Computed values

Task: estimate the TASK on r2SCAN geometries result for SnO2 (P42/mnm) with Se on 3.12% of the O sites (1.7×10²¹ cm⁻³) (periodic array of neutral dopants, at the undoped r2SCAN lattice, site symmetry m, no spin-orbit coupling) (remark: the same calculation in HSE06 missed its lab check; another form is close in energy, and other methods may prefer it; other states lie between the host-like edges).
Answer: calculated dopant-induced band-gap change ΔE_g between host-derived band edges 0.292 eV

Task: estimate the r2SCAN meta-GGA result for Ar trapped at a vacancy of Ti in TiC (space group Fm-3m) (Ar next to 5 Ti and 9 C, host C displaced off the lattice sites).
Answer: net Bader charge of argon -0.19 e and Bader atomic volume of argon 14.6 Å^3

Q: What does r2SCAN on HSE06 geometries give for Al on Hf's site next to F on O's site in HfZrO4 (space group Pc) (polar orthorhombic phase, Hf and Zr in alternate (001) planes, charge -1, spin 1/2, on the O site with 2 Hf and 1 Zr at a mean 2.11 Å, about C1 symmetry, nucleus: Zr with 7 O at 2.04 to 2.30 Å, 3.55 Å from the atom with the most spin) (remark: not checked against measurements)?
A: The quadrupole interaction constant eQV_zz/h for zirconium-91 is 20.5 MHz.

Q: What does PBE0-D3(BJ)//ωB97X-D3(BJ) give for the gas-phase dissociative electron attachment e⁻ + SnMe3(NiPr2) → SnMe3 + NiPr2⁻ (remark: not checked against measurements)?
A: The thermochemical threshold at 0 K is 1.88 eV.

Q: What does r2SCAN meta-GGA give for Cd dissolved in orthorhombic Si2Zr (space group Cmcm, no. 63) (rich limits set by the pure elements or spontaneous vacancies, ignoring other compounds) (remark: this method missed its lab check)?
A: The equilibrium activation energy Q for diffusion via Si vacancies in the Zr-rich limit, measured from its lowest-energy site is 1.42 eV and the equilibrium activation energy Q for diffusion via Si vacancies in the Si-rich limit, measured from its lowest-energy site is 2.21 eV.

Task: estimate the rev-vdW-DF2 result for Ag_6 on a bare (110)-oriented rutile TiO2 substrate (unreacted with the surface) (remark: the same calculation in r2SCAN+rVV10 missed its lab check; depends on the slab's thickness).
Answer: energy of the non-flat (heaped or upright) geometry referenced to the flat-lying geometry -0.27 eV

Q: What does r2SCAN meta-GGA give for an O atom (bonded to 2 In and 2 Zn; 3.19 Å from the defect) at interstitial H (charge +1; as a hydroxyl; nearest metals Zn at 2.5 Å, In at 2.5 Å, Ga at 2.7 Å, In at 2.7 Å and In at 2.9 Å) in amorphous multicomponent oxide with In, Ga and Zn cations in a mole ratio of 2:1:1 (remark: such values missed their lab check; a learned potential made the glass; includes a lasting rearrangement of the glass)?
A: The C_Q (e²qQ/h) of ¹⁷O is 2.32 MHz and the asymmetry parameter of the nuclear quadrupole interaction is 0.73.

Q: What does r2SCAN meta-GGA give for an O atom (bonded to 1 In, 1 Ga and 1 Zn; 3.91 Å from the defect) at interstitial H (charge +1; as a hydroxyl; nearest metals Zn at 2.5 Å, In at 2.6 Å, In at 2.6 Å, In at 3.3 Å and Zn at 3.4 Å) in amorphous In-Ga-Zn oxide (In:Ga:Zn = 4:1:1) (remark: such values missed their lab check; a learned potential made the glass)?
A: The C_Q (e²qQ/h) of ¹⁷O is 4.57 MHz and the asymmetry parameter of the nuclear quadrupole interaction is 0.73.

Q: What does HSE06 hybrid DFT give for the Mg–Zn complex (Mg_Al–Zn_Al) in 2H-AlN (charge 0, spin 1, about Cs symmetry, nucleus: N with 3 Al at 1.92 to 1.93 Å and 1 Zn at 2.13 Å, 3.36 Å from the atom with the most spin)?
A: The a_iso(¹⁴N) is 7.57 MHz, the ¹⁴N anisotropic hyperfine constant b (A∥ = a + 2b) is 13.8 MHz, the e²Qq/h (¹⁴N) is 5.36 MHz, the nuclear quadrupole coupling asymmetry η is 0.04, the Voronoi atomic spin population ρ is 0.589 electrons and the site-projected net spin of s character (PAW sphere) is 0.013 electrons.

Task: estimate the PBEsol on rescaled r2SCAN geometries result for a freestanding 1.81-nm-thick (112)-oriented thin film of tetragonal AsNb (space group I41md, no. 109) (16 atomic layers, unlike faces with the top one Nb-terminated) (remark: this method missed its lab check on elements' work functions).
Answer: average work function of the top and bottom surfaces 4.17 eV

Q: What does r2SCAN+rVV10//rev-vdW-DF2 give for MoCp2Cl2 adsorbed on Mo(110) precovered with 14.3 Al per nm² (1.75 nm² cell) (remark: the same calculation in rev-vdW-DF2 missed its lab check on clean surfaces)?
A: The chemisorption or physisorption energy (negative if bound) is -1.72 eV.

Q: What does DFT-LDA give for polar orthorhombic (Pca21) ZrO2 with Al on 3.12% of the cation sites and V on 3.12% of the cation sites (stress-free, one quasi-random Zr30AlVO64 cell) (remark: not checked against measurements)?
A: The VRH bulk modulus is 207 GPa and the Hill shear modulus, G_H is 98 GPa.